{"formula": "intermetallic NiAl", "sg": "Pm-3m", "case": "Ir diffusion via vacancies, starting from Ir on Al's site and a vacancy of Al, whose lowest pair has Ir moved to Ni's site", "xc": "RPBE on r2SCAN geometries", "remark": "the same calculation in r2SCAN missed its lab check; a lower, disordered structure isn't counted; an upper bound", "activation energy for diffusion with a frozen-in vacancy concentration [eV]": 1.62}
{"formula": "a-InGaZnO (In:Ga:Zn = 3:2:1)", "case": "O atom (bonded to 2 In, 1 Ga and 1 Zn; to 3 In and 1 Ga without the defect; 2.61 Å from the defect) at an O vacancy with one H 6.8 Å away (charge +1; as H on metal; the missing O was bonded to 2 In, 1 Ga and 1 Zn; the metals nearest to the vacant site are Zn at 1.9 Å, In at 1.9 Å, Ga at 2.3 Å, In at 2.5 Å and In at 3.4 Å)", "xc": "DFT (r2SCAN)", "remark": "such values missed their lab check; a learned potential made the glass; includes a lasting rearrangement of the glass; the sign means little, as η is near 1", "NQCC C_Q for ¹⁷O [MHz]": -3.28, "quadrupole asymmetry parameter η": 1}
{"formula": "a-InGaZnO (In:Ga:Zn = 2:3:1)", "case": "In atom (bonded to 5 O; 2.76 Å from the defect) at an O vacancy with one H 2.5 Å away (charge -1; as H on metal; the missing O was bonded to 2 In, 1 Ga and 1 Zn; the metals nearest to the vacant site are In at 1.6 Å, Ga at 1.7 Å, Zn at 2.3 Å, In at 2.6 Å and In at 3.5 Å)", "xc": "HSE06 on r2SCAN geometries", "remark": "such values missed their lab check, which had only other elements; a learned potential made the glass; metals trap two of the electrons, and in HSE06 such forms are almost never as stable as charge +1", "¹¹⁵In NMR quadrupolar coupling parameter C_Q [MHz]": 283}
{"formula": "bilayer of GaSe-type GaInTe2 (Te-Ga-In-Te from the bottom) on GaSe-type GaInTe2 (Te-In-Ga-Te from the bottom) in AbbA BccB stacking", "case": "sites lettered from the bottom, anions in capitals", "xc": "optB86b-vdW", "remark": "not checked against measurements", "out-of-plane potential difference (top minus bottom, in vacuum) [mV]": -57.9, "interlayer shear mode (SM) frequency for rigid layers [cm⁻¹]": 13.0, "out-of-plane rigid-layer mode frequency [cm⁻¹]": 20.7, "average electrostatic potential at the top-layer atoms relative to the bottom-layer atoms [mV]": -59.3}
{"formula": "initially bare Au(100), after adsorbing 23.8 F per nm²", "case": "reaction F(g) → F(surface), 1.34 nm² cell", "xc": "r2SCAN+rVV10", "remark": "this method missed its lab check; a rebuilt layer, which a real surface needn't reach", "mean ΔE_rxn from zero up to this coverage [eV]": -2.63}
{"formula": "single H2 molecule on free-standing 1H-MoTe2 monolayer with one V_Te in the upper Te layer", "xc": "RPBE-D3(0) on r2SCAN+rVV10 geometries", "remark": "r2SCAN+rVV10 missed its lab check on the few such cases measured; the molecule can also react with the sheet", "upper-side physisorption binding energy, negative if binding is favourable [eV]": -0.107}
{"formula": "h-BN", "case": "C_B–C_B pair, at the measured lattice, charge +1, spin 1/2, about C2v symmetry, nucleus: B with 3 N at 1.44 to 1.47 Å, 2.5 Å from the atom with the most spin, mean of 2 alike", "xc": "hybrid DFT (HSE06)", "¹¹B nuclear quadrupole coupling eQV_zz/h [MHz]": 3.49, "η": 0.24, "atomic spin population (Voronoi partitioning) [electrons]": 0.024, "s-orbital spin population in the atom's PAW sphere [electrons]": 0.001, "p contribution to the site's PAW-sphere spin magnetisation [electrons]": 0.013}
{"formula": "the aqueous oxidation of the Ge-Si bond of GeH2(SiH3)-SiH3 (a cluster model of SiGe) by HO2⁻", "case": "4 further explicit waters, etchant at 1 mol/L, multistep oxidation", "xc": "LC-ωPBE-D3(BJ)/SMD//B3LYP-D4", "remark": "this method missed its lab check; ωB97M-V's barriers for Ge and SiGe are far above those from measured etch rates", "ΔG‡(25 °C, largest rise from reactants or any earlier minimum) [kJ/mol]": 74.1, "log₁₀(k_TST/s⁻¹) per bond (25 °C, [etchant] = 1 M)": -0.2}
{"formula": "As dangling bond with one As, one Ga and one In back-bond near the Al2O3/As-terminated In0.5Ga0.5As(001) interface", "case": "1.4 Å into the In0.5Ga0.5As from interface 2, the lower As-terminated (001) face of In0.5Ga0.5As against Al2O3, total charge 0, reaction: As-H → H in one of that atom's back bonds", "xc": "DFT (r2SCAN)", "remark": "one path at one site in one model; the bonds that change differ from those named; not checked against measurements", "reverse activation energy [eV]": 1.35}
{"formula": "non-crystalline Ga-Zn oxide of metal composition Ga:Zn = 1:2", "case": "O atom (bonded to 1 Ga and 2 Zn at 1.83 to 1.94 Å), defect-free, quenched sample 3", "xc": "DFT (r2SCAN)", "remark": "such values missed their lab check; a learned potential made the glass", "NQCC C_Q for ¹⁷O [MHz]": 4.29, "quadrupole asymmetry parameter η": 0.85}
{"formula": "alpha-Al2O3", "sg": "R-3c", "case": "Ga_Al–V_O pair, net spin 1 μB at charge -1 and 0 μB at charge -2", "xc": "HISS", "remark": "such barriers missed their lab check, and real ones can be far lower", "classical electron-capture energy barrier from the crossing of the configuration-coordinate curves, initial charge -1 [eV]": 0.00, "Marcus barrier for electron capture in charge state -1 [eV]": 0.00}
{"formula": "intermetallic Al6Re", "sg": "Cmcm", "case": "point defect Re_i", "xc": "PBEsol + transition-state theory with r2SCAN vibrations", "remark": "the same calculation in r2SCAN missed its lab check on diffusion in compounds; a lower path may exist", "log10 of the defect diffusion coefficient along the a axis in cm²/s at 300 °C": -13.9}
{"formula": "Si0.5Ge0.5(100)-(2×1), with one Cl on each dimer atom", "case": "Hf atom (bonded to 4 N, and to Cl of the surface) of intact adsorbed Hf(NMe2)4, coverage 0.82 per nm²", "xc": "r2SCAN+rVV10", "remark": "one random arrangement of the alloy; at best metastable, as a reacted form is lower", "smallest bond length d(Hf–N) [Å]": 2.00, "largest bond length d(Hf–N) [Å]": 2.32, "distance from adsorbate Hf to the bonded surface Cl atom [Å]": 2.77, "height h above the top non-H atom of the adsorbate-free slab [Å]": 1.7}
{"formula": "ZnO", "case": "Tc atom occupying a Zn lattice site, in its lowest form at each charge", "xc": "hybrid DFT (HSE06)", "remark": "not checked against measurements", "minimum principal component of the elastic dipole tensor, charge state +1, Fermi level at the valence band maximum (positive for expansion) [eV]": 4.3, "intermediate principal value of the elastic dipole tensor (positive = expansive) for charge state +1, Fermi level at the VBM [eV]": 10.5, "P1 in the +1 charge state for EF = Ev (elastic dipole principal values ordered P1 ≥ P2 ≥ P3, positive for dilatation of the crystal) [eV]": 13.7}
{"formula": "gaseous Ga(C5Me5)Me2", "case": "name: dimethyl(pentamethylcyclopentadienyl)gallium", "xc": "G0W0@ωB97X-D3(BJ)//ωB97X-D3(BJ)", "remark": "not checked against measurements", "binding energy of the occupied level numbered 14 from the HOMO, degenerate sets counted once [eV]": 19.7, "binding energy of the occupied level numbered 15 from the HOMO, degenerate sets counted once [eV]": 21.5, "binding energy of the occupied level numbered 16 from the HOMO, degenerate sets counted once [eV]": 22.5, "binding energy of the occupied level numbered 17 from the HOMO, degenerate sets counted once [eV]": 22.8, "binding energy of the occupied level numbered 18 from the HOMO, degenerate sets counted once [eV]": 24.2, "binding energy of the occupied level numbered 19 from the HOMO, degenerate sets counted once [eV]": 24.2}
{"formula": "complex of a regular Si–Si bond and added Cl close to the Si(001)–SiO2 interface (structural model 3)", "case": "1.6 Å into the Si from interface 1", "xc": "DFT (r2SCAN)", "remark": "one site in one model; shallow levels aren't counted; the passivant doesn't stay bonded at the defect; the defect moves or rebonds away from this site; its depth differs with its charge", "most stable defect charge state with the Fermi energy at the top of the silicon valence band [e]": 0.00, "stable charge state at the Si CBM [e]": -1}